First-principles data

According to r2SCAN+rVV10, the band of the Ga-O stretch of OH bonded to Ga (4 modes per cell) at the reacting site after the step O-H* + MoO2Cl2 → O-MoO2Cl* + HCl on GaAs(110) passivated with one OH group on every outermost Ga and one H atom on every outermost As (lateral cell size 1.4 nm²) (remark: the product may have lower forms) has a harmonic band position averaged over modes with intensities as weights of 634 cm⁻¹ and a harmonic frequency with H replaced by D of 623 cm⁻¹.
At the DFT-PBEsol level, the band of the antisymmetric C-H stretch of CH3 bonded to C (mixed with the antisymmetric C-H stretch of CH3 bonded to N; 3 modes per cell) at the reacting site before the step (O)2Hf(NEtMe)2* + H2O → (O)2Hf(NEtMe)(OH)* + HNEtMe (earlier: Hf(NEtMe)4 binds at O-H and loses NEtMe as HNEtMe, then the grafted group loses NEtMe as HNEtMe to another O-H) on a-SiO2 surface at a coverage of 4.1 OH/nm² (lateral cell size 1.5 nm²) (remark: such values missed their lab check in r2SCAN+rVV10; one small patch, and a learned potential made the glass) shows a harmonic band position averaged over modes with intensities as weights of 3038 cm⁻¹.
According to rev-vdW-DF2, the band of the O-H stretch of hydrogen-bonded OH bonded to Ga and In (the lower in wavenumber of 2 such; one mode per cell) at the reacting site after the step O-H* + MoO2Cl2 → O-MoO2Cl* + HCl on a-InGaZnO4 surface at a coverage of 6.9 OH/nm² (lateral cell size 1.2 nm²) (remark: such values missed their lab check in r2SCAN+rVV10; one small patch, and a learned potential made the glass; the product may have lower forms) has a harmonic vibrational wavenumber ν̃ of 3119 cm⁻¹.
At the DFT-PBEsol level, the band of the antisymmetric N-C stretch of CH3 bonded to N (3 modes per cell) at the reacting site after the step O-H* + Hf(NMe2)4 → O-Hf(NMe2)3* + HNMe2 on β-Si3N4(0001) surface terminated with 6.0 OH and 6.0 NH per nm² (lateral cell size 1.5 nm²) (remark: such values missed their lab check in r2SCAN+rVV10; the product may have lower forms) shows a harmonic band position averaged over modes with intensities as weights of 1177 cm⁻¹.
According to r2SCAN+rVV10, a gain peak (mostly the antisymmetric deformation of CH3 bonded to Si) in the infrared difference spectrum (after less before, reacting groups only, field normal to the surface, 20 cm-1 line width) of the step SiMe3(NMe2) → SiMe3* + NMe2* on clean monoclinic ZrO2(-111) surface (lateral cell size 1.3 nm²) (remark: such values missed their lab check in r2SCAN+rVV10; the product may have lower forms) has a harmonic vibrational wavenumber ν̃ of 1453 cm⁻¹.
According to DFT-PBEsol, the band of the rock of CH3 bonded to Si (mixed with the antisymmetric Si-C stretch of CH3 bonded to Si; the 3rd highest in wavenumber of 3 such; 2 modes per cell) at the reacting site after the step SiMe3Cl → SiMe3* + Cl* on bare Si(100), with buckled dimers (p(2×2)) (1.2 nm² cell) (remark: the product may have lower forms) has a harmonic band position averaged over modes with intensities as weights of 677 cm⁻¹.
At the DFT-r2SCAN level, the H_i–Vac_O pair in zirconium silicate (ZrSiO4) (space group I41/amd, no. 141) (charge -3, C1 symmetry, local vibrational mode: the 2nd highest of 3) shows an ω_harm of 1229 cm⁻¹.
According to DFT-r2SCAN, interstitial F next to interstitial F in wurtzite GaN (space group P63mc) (charge -2, Cs symmetry, further mode above the host's phonon bands: the highest of 4, largest on an N with 4 Ga as neighbours) has an ω_harm of 825 cm⁻¹.
According to DFT-r2SCAN, the Sc_Al–B_Al pair in aluminum nitride (AlN) (charge 0, C1 symmetry, local vibrational mode: the highest of 2, mainly a stretch of N-B, in a phonon gap) (remark: its lab check passed, but had no case like this) has an ω_harm of 605 cm⁻¹.
According to RPBE at r2SCAN's lattice, the Vac_O–P_Ge pair in α-quartz germanium dioxide (space group P3121, no. 152) (charge -1, C1 symmetry, local vibrational mode: the 3rd highest of 7, mostly of atoms other than the defect's P, in a phonon gap) (remark: its lab check passed, but had no case like this) has an ω_harm of 638 cm⁻¹.
According to RPBE, the Vac_S–N_S pair in molybdenite (molybdenum disulfide) (space group P63/mmc, no. 194) (2H polytype, at the measured lattice, charge 0, Cs but nearly C3v symmetry, local vibrational mode: the highest of 3) has an ω_harm of 672 cm⁻¹.
According to r2SCAN+rVV10, the band of the O-H stretch of weakly hydrogen-bonded OH bonded to two Hf (one mode per cell) at the reacting site before the step O-H* + (O)2HfCl2* → (O)3HfCl* + HCl (earlier: HfCl4 binds at O-H and loses Cl as HCl, then the grafted group loses Cl as HCl to another O-H; one surface proton had also moved) on hydroxylated m-HfO2(001) surface at a bridging OH coverage of 7.6 nm⁻² (lateral cell size 1.1 nm²) (remark: such values missed their lab check in r2SCAN+rVV10) has a harmonic vibrational wavenumber ν̃ of 3789 cm⁻¹ and a harmonic frequency with H replaced by D of 2759 cm⁻¹.